When Mg_Al substitution at the (112)[11̄0] STGB in θ-CuAl₂ (segregant areal density 1.21 nm^-2) is calculated with RPBE (remark: not checked against measurements; may include another fault beside the boundary; a lower structure may exist), the segregation energy from the same sort of site in bulk CuAl2 (negative if bound) (most stable site) is -0.36 eV.